Calculated properties

Pt-Cu compound Pt3Cu4 (space group R3), nickel-on-copper substitution (site 1 of 2), 1 out of 16 by vdW-DF -> density of states within about 0.4 eV of the Fermi energy 0.731 states/eV per atom